Crystal; Space group; Functional; Calculated band gap [eV]
CuAsCl; R-3m; r2SCAN; 0.29